First-principles data

Calculations on NaGaSi (P63/mmc) with SevenNet-0 (machine-learned potential) yield a G_Hill of 14.33 GPa, an E_Hill of 37.19 GPa, a single-crystal elastic constant C11 of 84.79 GPa, a single-crystal elastic constant C12 of 42.77 GPa, a single-crystal elastic constant C13 of 9.52 GPa and a single-crystal elastic constant C33 of 31.55 GPa.
Calculations on Ti3Cu3O (Fd-3m) with vdW-DF-cx yield an electronic density of states near the Fermi level (within about 0.4 eV) of 0.899 states/eV per atom.
With PBEsol, we obtain for ordered Ti6ZnAl0.5Ga0.5 (Fm-3, #202) a formation energy from the elements of -0.22 eV/atom.
Calculations on a neutral missing Cd atom in ordered Cd0.25Zn0.75Se0.5Te0.5 (Pmm2, #25) (32-atom cell, from the pure elements) with optPBE-vdW (remark: doubtful: it includes the strain energy of another functional's geometry) yield a formation energy of 1.76 eV.
Calculations on the (100) surface of Zn2AuMn (I-4m2, #119) (4.0 Å film) with HSE12s (remark: doubtful: it includes the strain energy of another functional's geometry) yield a surface formation energy of 0.95 J m⁻².
Calculations on the (100) surface of NiCuSrP2 (I-4m2, #119) (10.0 Å film) with rMS-RPBEl yield an electronic density of states near the Fermi level (within about 0.2 eV) of 0.345 states/eV per atom.
Calculations on the neutral Na self-interstitial in ordered Rb1.5Na0.5BeF4 (P-3m1, #164) (28-atom cell, from the pure elements) with r2SCAN yield a formation energy of 2.78 eV.
With SOGGA, we obtain for ordered Hf0.5Ti2.5Si2 (P4/m, #83) a formation energy from the elements of -0.88 eV/atom.
With r²SCAN+rVV10, we obtain for a substitutional Fe impurity at the Cu site (site 1 of 4) in Cu8ZrMg3 (P3m1, #156) (1 in 24) an electronic density of states near the Fermi level (within about 0.4 eV) of 0.433 states/eV per atom, a spin polarisation of the electronic states near the Fermi level of -5.22 %, a net spin magnetization integrated over the cell of 3.096 Bohr magnetons and a largest atomic spin magnetic moment of 2.964 Bohr magnetons.
Calculations on AgAuSn (F-43m) with SevenNet-l3i5 (machine-learned potential) yield an incompressibility of 66 GPa.
Calculations on Cu2Pd7 (P-31m, #162) with SevenNet-l3i5 (machine-learned potential) yield an incompressibility of 163 GPa.
Calculations on NbTa2VC4 (I-4m2, #119) with HSE06 yield an electronic density of states near the Fermi level (within about 0.4 eV) of 0.349 states/eV per atom.
With r2SCAN, we obtain for a neutral missing Co atom in Al4AgNi2Co (P4/mmm, #123) (32-atom cell, from the pure elements) a formation energy of 0.92 eV.
Calculations on a substitutional Pb impurity at the Ge site in Cd2GeAs4 (Pnma, #62) (1 in 4) with PET-MAD-S 1.6 (machine-learned potential) yield a substitutional energy of 0.63 eV.
With r2SCAN, we obtain for the (10-10) surface of CuSc3Mg3Ge2 (P-62m, #189) (6.0 Å film) a surface formation energy of 1.35 J m⁻².
Calculations on the (110) surface of NiIrY2 (Fm-3m, #225) (11.9 Å film) with r2SCAN yield an average nearest-neighbour interatomic distance of 2.847 angstrom, a height difference between the highest and lowest nuclei in the film of 9.701 angstrom and a shortest interatomic contact of 2.730 angstrom.
With r2SCAN, we obtain for the (001) surface of CdPb4S5 (I4/m, #87) (5.9 Å film) a conduction band minimum below the vacuum level of 2.68 eV.
Calculations on MnAgIn2Te4 (I-42m) with r2SCAN yield an electronic density of states near the Fermi level (within about 0.4 eV) of 0.329 states/eV per atom, a spin polarisation of the electronic states near the Fermi level of -42.63 % and a largest atomic spin magnetic moment of 4.379 Bohr magnetons.
Calculations on a two-dimensional (2D) nanosheet of ordered W0.2Mo0.8S0.8Se1.2 (Cm, #8) (1 layer) with r2SCAN (remark: doubtful) yield an ionization potential (IP) of 5.86 eV.
Calculations on a two-dimensional (2D) nanosheet of La2GeI2 (R-3m, #166) (3 layers) with PBEsol+D3(BJ) yield a cleaving energy of 0.51 J m⁻².
Calculations on Al2GaP3 (Cc, #9) with GFN1-xTB (tight binding) yield a volume of 21.8 Å^3/atom.
Calculations on a neutral B interstitial defect in Zr6C5 (C2/m, #12) (33-atom cell, C-rich) with r2SCAN yield a formation energy of -0.12 eV.
With r2SCAN, we obtain for the (110) surface of NiMoTiHf (P4mm, #99) (11.2 Å film) a surface formation energy of 2.22 J m⁻².
With r2SCAN, we obtain for Mn substituting for Ti in TiV2N (P4/nmm) (1 in 8) (remark: doubtful) an electronic density of states near the Fermi level (within about 0.4 eV) of 0.682 states/eV per atom, a spin polarisation of the electronic states near the Fermi level of -0.56 %, a net spin magnetization integrated over the cell of 3.091 Bohr magnetons and a largest atomic spin magnetic moment of 3.596 Bohr magnetons.